Calculated properties

| Compound | Space group | Case | Functional | Surface formation energy [J/m2] |
|---|---|---|---|---|
| CuGeO3 | P-1 | (001) surface | r2SCAN+U+rVV10 | 1.0 |